Within r2SCAN+U, a (100) slab of Ni2Tl2O7 (space group C2) (spin-restricted) (remark: may be polar) is found to have a surface energy of 0.96 J/m².

The (001) surface of Gd3Si3B (space group Imm2) was studied in r²SCAN, where its surface energy equals 1.04 J/m².